Simulation summary

| Compound | Method | Remark | Em of the substitutional Si–Cu vacancy pair along [1-10] [eV] | Em of the substitutional Si–Cu vacancy pair along [11-2] [eV] |
|---|---|---|---|---|
| Si diffusion along the symmetrical [1-10] tilt boundary (Σ = 3, (111) boundary plane) in face-centred cubic Cu | RPBE | the same calculation in r2SCAN missed its lab check | 0.62 | 0.62 |